monoclinic Sr2Ru2Ge2N (C2/m) by r2SCAN => real part of the dielectric function at 633 nm 1.6, optical dielectric constant (imaginary part, 633 nm) 17
orthorhombic NbV4W3 (Pmmm) by r2SCAN => real part of the dielectric function at 633 nm 2.7, optical dielectric constant (imaginary part, 633 nm) 25
tetragonal Sc2FeSnC (P4/mmm) by r2SCAN => real part of the dielectric function at 633 nm 4.2, optical dielectric constant (imaginary part, 633 nm) 14
tetragonal Mg2Au3In (P4/mmm) by r2SCAN => real part of the dielectric function at 633 nm -29, optical dielectric constant (imaginary part, 633 nm) 16
CaRh3Ga2 (P6/mmm) by r2SCAN => real part of the dielectric function at 633 nm -7.7, optical dielectric constant (imaginary part, 633 nm) 13
orthorhombic Ir2Zn5Ga (Immm) by r2SCAN => real part of the dielectric function at 633 nm -2.2, optical dielectric constant (imaginary part, 633 nm) 15
cubic PtAlSn (F-43m) by r2SCAN => real part of the dielectric function at 633 nm -2.9, optical dielectric constant (imaginary part, 633 nm) 4.6
HfRh (Pnma) by r2SCAN => real part of the dielectric function at 633 nm 4.9, optical dielectric constant (imaginary part, 633 nm) 19
cubic PtZnGe (F-43m) by r2SCAN => real part of the dielectric function at 633 nm -13, optical dielectric constant (imaginary part, 633 nm) 5.5
V4C3As (P63/mmc) by r2SCAN => real part of the dielectric function at 633 nm -5.8, optical dielectric constant (imaginary part, 633 nm) 21
tetragonal Sc4ZrNi5 (P4/mmm) by r2SCAN => real part of the dielectric function at 633 nm 0.76, optical dielectric constant (imaginary part, 633 nm) 8.5
hexagonal TaCoAs (P-62m) by r2SCAN => real part of the dielectric function at 633 nm 6.6, optical dielectric constant (imaginary part, 633 nm) 21